{"formula": "Mg9InAl2", "sg": "P4/mmm", "xc": "r2SCAN", "resistivity–mean free path product along the worst axis [×10⁻¹⁶ Ω m²]": 11.1}